Calculated properties

Sr3TaO6 (P21/c) by r²SCAN -> tantalum 5d occupation number per atom 2.3, occupied Ta 5d band center relative to the Fermi level -3.01 eV, oxygen 2p occupation number per atom 5.1, occupied O 2p band center relative to the Fermi level -1.55 eV
CsRh(HF₂)F₄ (P-1) by r²SCAN -> electric field gradient V_zz at Cs -5.85 ×10²¹ V/m², asymmetry parameter of the electric field gradient at Cs 0.32, magnitude of e²qQ/h at the Cs site 0.485 MHz, highest Cs NQR frequency 0.103 MHz, electric field gradient V_zz at Rh -11.3 ×10²¹ V/m², asymmetry parameter of the electric field gradient at Rh 0.17
Fe₃NiPt₄ (Pmma) by r²SCAN -> average Bader charge of Fe 0.82 e, average Bader charge of Ni 0.32 e, average Bader charge of Pt -0.69 e
NaTaN₂ (R-3m) by HSE -> theoretical band gap 2.25 eV